Calculated properties

Ba$_{2}$ReH$_{7}$ in Cm, under biaxial strain of +1.6% in the (001) plane | r2SCAN meta-GGA | distance from Re to its farthest first-shell neighbor 1.792 angstrom | ε$_{⊥}$ (normal to the (001) plane) -1.198 %
Re$_{5}$Ga in Cmmm, under biaxial strain of -3% in the (100) plane | r2SCAN meta-GGA | distance from Re to its farthest first-shell neighbor 2.833 angstrom | ε$_{⊥}$ (normal to the (100) plane) 3.472 %